DFT results

- rhombohedral Rh<sub>3</sub>Al<sub>4</sub> (R-3m): DFT (PBEsol) D(E) averaged from about 0.4 eV below to about 0.4 eV above E<sub>F</sub> 0.421 states/eV per atom
- tetragonal Co<sub>2</sub>PdAl<sub>3</sub> (P4/mmm), neutral Pd-site vacancy, 24-atom simulation cell: SCAN D(E) averaged from about 0.4 eV below to about 0.4 eV above E<sub>F</sub> 0.370 states/eV per atom
- α-WP<sub>2</sub>, Rh substituting for W, sublattice concentration 1/12: DFT (PBEsol) D(E) averaged from about 0.4 eV below to about 0.4 eV above E<sub>F</sub> 0.282 states/eV per atom
- tetragonal VCoPtPd (I-4m2), Fe substituting for Co, sublattice concentration 1/8: DFT (PBEsol) (remark: doubtful) D(E) averaged from about 0.4 eV below to about 0.4 eV above E<sub>F</sub> 1.024 states/eV per atom, degree of spin polarisation around E<sub>F</sub> -40.07 %, net spin magnetization integrated over the cell 5.322 Bohr magnetons, largest atomic spin magnetic moment 2.507 Bohr magnetons
- monoclinic Sc<sub>4</sub>SbTeSe<sub>2</sub> (P2/m): r²SCAN-L D(E) averaged from about 0.4 eV below to about 0.4 eV above E<sub>F</sub> 0.574 states/eV per atom
- rhombohedral PtNiPb<sub>2</sub>O<sub>6</sub> (R3), neutral Pt-site vacancy, 40-atom simulation cell: DFT (PBEsol) (remark: not the ground state) D(E) averaged from about 0.4 eV below to about 0.4 eV above E<sub>F</sub> 0.446 states/eV per atom, degree of spin polarisation around E<sub>F</sub> -1.96 %, net spin magnetization integrated over the cell 2.888 Bohr magnetons, largest atomic spin magnetic moment 1.449 Bohr magnetons
- Ir4CoRu4 (Imm2): DFT (PBEsol) D(E) averaged from about 0.4 eV below to about 0.4 eV above E<sub>F</sub> 0.973 states/eV per atom, alloy formation enthalpy from the I4/mmm parent compounds Ir<sub>4</sub>Co<sub>5</sub> and Ir<sub>4</sub>Ru<sub>5</sub> 10.67 meV/atom
- MnCo2Ge (Fm-3m), As substituting for Co, 6.25% As: r²SCAN+rVV10 D(E) averaged from about 0.4 eV below to about 0.4 eV above E<sub>F</sub> 0.359 states/eV per atom, degree of spin polarisation around E<sub>F</sub> 39.04 %, net spin magnetization integrated over the cell 42.11 Bohr magnetons, largest atomic spin magnetic moment 3.345 Bohr magnetons
- anti-CdI2-type Ti<sub>2</sub>O (P-3m1): SCAN+rVV10 D(E) averaged from about 0.4 eV below to about 0.4 eV above E<sub>F</sub> 0.361 states/eV per atom
- trigonal ZrPdAs (P31m): rev-vdW-DF2 D(E) averaged from about 0.4 eV below to about 0.4 eV above E<sub>F</sub> 0.599 states/eV per atom
- triclinic ordered Sn<sub>0.5</sub>Si<sub>2.5</sub>Ge<sub>2</sub>C (P1), neutral Si-site vacancy (site 3 of 5), 24-atom simulation cell: HISS D(E) averaged from about 0.4 eV below to about 0.4 eV above E<sub>F</sub> 0.106 states/eV per atom
- tetragonal BeNi<sub>2</sub>Si (P4/mmm), neutral Ni on the Si site, 32-atom simulation cell: HSE06 hybrid DFT D(E) averaged from about 0.4 eV below to about 0.4 eV above E<sub>F</sub> 0.335 states/eV per atom
- Sr2Zn6Sn3 (P31m): optB88-vdW D(E) averaged from about 0.4 eV below to about 0.4 eV above E<sub>F</sub> 0.246 states/eV per atom
- A15 Nb3Ge (Pm-3n), Ta substituting for Ge, 1 in 8: HISS D(E) averaged from about 0.4 eV below to about 0.4 eV above E<sub>F</sub> 0.720 states/eV per atom
- Ru6IrAg (P4/mmm), neutral Ir vacancy, 32-atom cell: DFT (PBEsol) D(E) averaged from about 0.4 eV below to about 0.4 eV above E<sub>F</sub> 1.313 states/eV per atom
- tetragonal LaCoAs<sub>2</sub> (P4/nmm), neutral Co-site vacancy, 32-atom simulation cell: r²SCAN+rVV10 (remark: doubtful) D(E) averaged from about 0.4 eV below to about 0.4 eV above E<sub>F</sub> 0.547 states/eV per atom, degree of spin polarisation around E<sub>F</sub> 0.68 %, net spin magnetization integrated over the cell 4.6 Bohr magnetons, largest atomic spin magnetic moment 1.167 Bohr magnetons